Calculated properties

Within r2SCAN+rVV10, a neutral Se vacancy in Ag2BeSnSeS3 [Cm] is found to have a change in total cell magnetization due to one vacancy of 0.00 Bohr magnetons.

Within r2SCAN+rVV10, a neutral Ge vacancy in Hg2GeTe4 [I-4] is found to have a change in total cell magnetization due to one vacancy of 0.00 Bohr magnetons.

A neutral missing tellurium atom in tetragonal BiAlTeCl₄ [I4̄] was studied in r2SCAN+rVV10, where its change in total cell magnetization due to one vacancy equals 0.00 Bohr magnetons.

Within DFT-r2SCAN, a neutral missing gadolinium atom in orthorhombic GdInO₃ [Ibca] is found to have a change in total cell magnetization due to one vacancy of 6 Bohr magnetons.